Computed values

- slab model of the orthorhombic Pca21 ZrO2 (101) surface (free-standing, 8 cation layers), P along c, adsorption of 2 OH⁻ on the P+ surface and 2 H⁺ on the P− surface per 37 Å²: r²SCAN+rVV10 (remark: not checked against measurements; it may have no barrier to the lower form; only metastable) mean bond length of O bound to 3 cations (at the polarization's positive face) 2.15 Å, mean Bader charge of O bound to 3 cations (at the polarization's positive face) -1.33 e, mean bond length of OH bound to 1 cation (at the polarization's positive face) 1.97 Å, mean Bader charge of OH bound to 1 cation (at the polarization's positive face) -0.68 e, mean bond length of OH bound to 2 cations (at the polarization's positive face) 2.22 Å, mean Bader charge of OH bound to 2 cations (at the polarization's positive face) -0.72 e
- unsupported 8-cation-layer HfO2 (101) slab cleaved from the tetragonal P42/nmc phase, indexed with a = 3.6 Å, b = 3.6 Å, c = 5.2 Å, 4 × (O → 2 F) per 45 Å² surface cell on each side: r²SCAN+rVV10 (remark: not checked against measurements; it may have no barrier to the lower form; only metastable) mean bond length of O bound to 3 cations (at the face with the lower vacuum level) 2.10 Å, mean Bader charge of O bound to 3 cations (at the face with the lower vacuum level) -1.28 e, mean bond length of O bound to 4 cations (at the face with the lower vacuum level) 2.22 Å, mean Bader charge of O bound to 4 cations (at the face with the lower vacuum level) -1.33 e
- slab model of the orthorhombic Pca21 Hf0.5Zr0.5O2 (011) surface (free-standing, 8 cation layers), polar c axis, layer-by-layer Hf/Zr ordering, coverage of 2 H2O on each face with 1 H⁺ relocated from the positive to the negative face, both per 37 Å²: r²SCAN+rVV10 (remark: not checked against measurements) mean bond length of O bound to 3 cations (at the polarization's positive face) 2.10 Å, mean Bader charge of O bound to 3 cations (at the polarization's positive face) -1.30 e, mean bond length of OH bound to 1 cation (at the polarization's positive face) 1.96 Å, mean Bader charge of OH bound to 1 cation (at the polarization's positive face) -0.64 e, mean bond length of OH bound to 2 cations (at the polarization's positive face) 2.19 Å, mean Bader charge of OH bound to 2 cations (at the polarization's positive face) -0.70 e
- unsupported ultrathin film of rutile-phase SnO2 (P42/mnm) consisting of 6 cation planes parallel to (101), 2 Cl in place of one O, substitution density 1 per 27 Å² on each surface: r²SCAN+rVV10 (remark: not checked against measurements) mean bond length of O bound to 3 cations (at the surface) 2.07 Å, mean Bader charge of O bound to 3 cations (at the surface) -1.28 e
- a free-standing (0001) film of 5 cation layers cut from wurtzite (P63mc) ZnO, bare, faces named by its polarization as cut: r²SCAN+rVV10 (remark: not checked against measurements; the film left that phase as it relaxed, and what it became depends on the search) mean bond length of O bound to 3 cations (at the polarization's positive face) 1.87 Å, mean Bader charge of O bound to 3 cations (at the polarization's positive face) -1.26 e
- isolated slab of 4 cation layers cleaved from bulk α-Ga2O3 (corundum, R-3c) along the (01-12) plane, hkl relative to a 5.0 Å × 5.0 Å × 13.4 Å cell, unpassivated: r²SCAN+rVV10 (remark: not checked against measurements) mean bond length of O bound to 3 cations (at the surface) 1.93 Å, mean Bader charge of O bound to 3 cations (at the surface) -1.26 e, mean bond length of O bound to 4 cations (at the surface) 2.01 Å, mean Bader charge of O bound to 4 cations (at the surface) -1.29 e
- isolated slab of 8 cation layers cleaved from bulk α-Al2O3 (corundum, R-3c) along the (0001) plane, -2% biaxially strained bare slab, indexed to a 4.8 × 4.8 × 13.0 Å cell: r²SCAN+rVV10 (remark: not checked against measurements) mean bond length of O bound to 3 cations (at the surface) 1.78 Å, mean Bader charge of O bound to 3 cations (at the surface) -1.65 e
- free-standing fluorite-type CeO2 (Fm-3m) nanosheet with (110) faces and 8 cation layers, pristine surfaces, 2D lattice optimized, areas of the initial as-cut cell: r²SCAN+rVV10 (remark: not checked against measurements) mean bond length of O bound to 3 cations (at the surface) 2.30 Å, mean Bader charge of O bound to 3 cations (at the surface) -1.16 e
- free-standing (01-11) film of 6 cation layers cut from hexagonal (P-3m1) La2O3, hkl for a 3.9 × 3.9 × 6.1 Å cell, 2×1 in-plane cell, +1 H2O per face per 55 Å²: r²SCAN+rVV10 (remark: not checked against measurements) mean bond length of O bound to 3 cations (at the surface) 2.33 Å, mean Bader charge of O bound to 3 cations (at the surface) -1.36 e, mean bond length of O bound to 4 cations (at the surface) 2.44 Å, mean Bader charge of O bound to 4 cations (at the surface) -1.38 e, mean bond length of OH bound to 2 cations (at the surface) 2.53 Å, mean Bader charge of OH bound to 2 cations (at the surface) -0.77 e